Zr5Ga3 (P63/mcm, hexagonal) was studied in r²SCAN, where its density equals 6.76 g/cm³, its energy above competing phases equals 4 meV/atom, its cohesive energy equals 5.20 eV/atom and its states at Fermi level equals 0.63 per eV per atom.

Within r²SCAN+rVV10, Cs2CeI6 (Fm-3m, cubic) is found to have a density of 4.70 g/cm³, an energy above competing phases of -12 meV/atom and a cohesive energy of 3.20 eV/atom.

Within r²SCAN+rVV10, ZrSBr (Pmmn, orthorhombic) is found to have a density of 4.64 g/cm³, an energy above competing phases of -1 meV/atom, a cohesive energy of 5.28 eV/atom and a states at Fermi level of 0.36 per eV per atom.

Within vdW-DF-cx, SnF (P6/mmm, hexagonal) is found to have a density of 4.86 g/cm³ and a states at Fermi level of 0.023 per eV per atom.

Li2PdH2 (I4/mmm, tetragonal) was studied in r²SCAN, where its density equals 4.15 g/cm³, its energy above competing phases equals -26 meV/atom, its cohesive energy equals 2.85 eV/atom and its states at Fermi level equals 0.07 per eV per atom.

LiAu3Al4Ge (Imm2, orthorhombic) was studied in GGA-PBEsol, where its density equals 7.91 g/cm³ and its states at Fermi level equals 0.35 per eV per atom.

Within r²SCAN+rVV10, Rb3KAuCl3 (Amm2, orthorhombic) is found to have a density of 4.21 g/cm³, an energy above competing phases of 31 meV/atom and a cohesive energy of 3.14 eV/atom.

Within r²SCAN, IrPtBeB2 (P4/nmm, tetragonal) is found to have a density of 13.44 g/cm³, an energy above competing phases of 134 meV/atom, a cohesive energy of 6.10 eV/atom and a states at Fermi level of 0.28 per eV per atom.

NaGeP (P63mc, hexagonal) was studied in r²SCAN+rVV10, where its density equals 3.29 g/cm³, its energy above competing phases equals -13 meV/atom and its cohesive energy equals 3.27 eV/atom.

LiCuSn (P63/mmc, hexagonal) was studied in GGA-PBEsol, where its density equals 6.39 g/cm³ and its states at Fermi level equals 0.26 per eV per atom.

Within r²SCAN+rVV10, Ag2HgSiSe4 (Pc, monoclinic) is found to have a density of 6.24 g/cm³, an energy above competing phases of 14 meV/atom and a cohesive energy of 3.14 eV/atom.

Within r²SCAN+rVV10, Mo2BC (Cmcm, orthorhombic) is found to have a density of 8.67 g/cm³, an energy above competing phases of 64 meV/atom, a cohesive energy of 6.80 eV/atom and a states at Fermi level of 0.36 per eV per atom. In experiments on it, the density is 8.74 g/cm³ (from unit cell).

MoSBr (F-43m, cubic) was studied in r²SCAN, where its density equals 5.48 g/cm³ and its cohesive energy equals 4.23 eV/atom.

Within r²SCAN+rVV10, TlBaI3 (Cmcm, orthorhombic) is found to have a density of 5.24 g/cm³, an energy above competing phases of 63 meV/atom and a cohesive energy of 3.27 eV/atom.

ScRhTe (F-43m) was studied in r²SCAN, where its density equals 7.40 g/cm³ and its cohesive energy equals 5.11 eV/atom.

Within GGA-PBEsol, TbSc4S5 (I4/m, tetragonal) is found to have a density of 4.65 g/cm³ and a states at Fermi level of 0.47 per eV per atom.